First-principles data

According to GGA-PBEsol, TiW5Al2 (P-4m2) has an elastic modulus C33 of 451.1 GPa, an elastic modulus C44 of 108.9 GPa, a polycrystalline Poisson's ratio ν (Hill average) of 0.271, an aggregate compressional wave velocity V_P of 5.461 km/s, a shear sound speed (polycrystalline) of 3.060 km/s and a θ_D^el of 409.3 K.